DFT results

Task: estimate the SevenNet-0+D3(BJ) (machine-learned potential) result for CFN [No. 107].
Answer: elastic constant C11 25.72 GPa, elastic constant C12 33.55 GPa, elastic constant C13 3.49 GPa, elastic constant C33 82.83 GPa and elastic constant C44 -4.54 GPa